Task: estimate the r²SCAN ΔSCF result for interstitial O in HfZrO4 in Pc (polar orthorhombic phase, Hf and Zr in alternate (001) planes, charge 0, on the O site with 2 Zr at 2.04 to 2.16 Å and 1 Hf at 2.13 Å, atom: Zr with 8 O at 2.08 to 2.36 Å, 2.2 Å from the defect) (remark: such values missed their lab check, which had only other elements).
Answer: core-level Zr 3d binding-energy shift (relative to the perfect crystal) -0.04 eV, initial-state part of the Zr 3d shift (relative to the perfect crystal) -0.03 eV and final-state (screening) part of the Zr 3d shift (relative to the perfect crystal) -0.01 eV

Q: What does PBEsol ΔSCF on HSE06 geometries give for a Zr atom (bonded to 7 O at 1.96 to 2.42 Å; 0.3 Å into the amorphous SiO2 from the SiO2/Hf0.5Zr0.5O2 interface nearest the channel's lower face) in a stack of Hf0.5Zr0.5O2/SiO2 on Si(001) (remark: atoms' shifts narrowly missed their lab check; one small model of the interface; a final state kept from drawing electrons into an empty level; includes this model's interface dipole)?
A: The core-level Zr 3d binding-energy shift (relative to the mean line inside the amorphous Hf0.5Zr0.5O2) is 0.08 eV, the initial-state part of the Zr 3d shift (relative to the mean line inside the amorphous Hf0.5Zr0.5O2) is -0.09 eV and the final-state (screening) part of the Zr 3d shift (relative to the mean line inside the amorphous Hf0.5Zr0.5O2) is 0.17 eV.

Q: What does PBEsol ΔSCF on HSE06 geometries give for a Zr atom (bonded to 7 O at 2.05 to 2.27 Å; 6.3 Å into the monoclinic ZrO2 from the interface) in a stack of monoclinic ZrO₂(001) film on an amorphous SiO₂ substrate (remark: atoms' shifts narrowly missed their lab check; one small model of the interface)?
A: The core-level Zr 3d binding-energy shift (relative to the mean line inside the monoclinic ZrO2) is 0.05 eV, the initial-state part of the Zr 3d shift (relative to the mean line inside the monoclinic ZrO2) is 0.06 eV and the final-state (screening) part of the Zr 3d shift (relative to the mean line inside the monoclinic ZrO2) is -0.01 eV.

Task: estimate the r²SCAN ΔSCF on HSE06 geometries result for a Zr atom (bonded to 6 O at 2.03 to 2.29 Å and 1 H at 2.15 Å; bonded to the added H; 1.1 Å into the orthorhombic Hf0.5Zr0.5O2 from the interface) at interstitial H (charge -1; 0.4 Å into the amorphous SiO2 from the interface) in a stack of o-phase Hf₀.₅Zr₀.₅O₂(100) on an amorphous SiO₂ layer (remark: atoms' shifts narrowly missed their lab check; one small model of the interface; the alloy is an ordered stand-in).
Answer: core-level Zr 3d binding-energy shift (relative to the same atom without the defect) -0.40 eV

Q: What does HSE06 ΔSCF on r²SCAN geometries give for a C-for-O substitution adjacent to a C-for-O substitution in monoclinic ZrO₂ (charge -2, on the O site with 4 Zr at 2.15 to 2.27 Å and the O site with 3 Zr at 2.05 to 2.16 Å, atom: Zr with 5 O at 2.04 to 2.51 Å and 2 C at 2.13 to 2.19 Å, 2.1 Å from the defect) (remark: such values missed their lab check, which had only other elements)?
A: The core-level Zr 3d binding-energy shift (relative to the perfect crystal) is -2.31 eV.

Q: What does PBEsol ΔSCF on HSE06 geometries give for a Zr atom (bonded to 5 O at 2.04 to 2.48 Å; 2.5 Å from the defect's centre; 2.0 Å into the amorphous ZrO2 from the interface) at an O vacancy (charge 0; 3.1 Å into the amorphous ZrO2 from the interface) in a stack of amorphous Al₂O₃ with an amorphous ZrO₂ overlayer (remark: atoms' shifts narrowly missed their lab check; one small model of the interface; includes a wider rearrangement of the stack)?
A: The core-level Zr 3d binding-energy shift (relative to the mean line inside the amorphous ZrO2 without the defect) is -1.24 eV, the initial-state part of the Zr 3d shift (relative to the mean line inside the amorphous ZrO2 without the defect) is -0.68 eV and the final-state (screening) part of the Zr 3d shift (relative to the mean line inside the amorphous ZrO2 without the defect) is -0.56 eV.

Q: What does r²SCAN ΔSCF on HSE06 geometries give for a Zr atom (bonded to 7 O at 2.03 to 2.42 Å; 5.1 Å into the amorphous ZrO2 from the SiO2/ZrO2 interface nearest the channel's lower face) in a stack of ZrO₂/SiO₂ (IL)/Si(001) (remark: atoms' shifts narrowly missed their lab check; one small model of the interface; a final state kept from drawing electrons into an empty level)?
A: The core-level Zr 3d binding-energy shift (relative to the mean line inside the amorphous ZrO2) is 0.01 eV.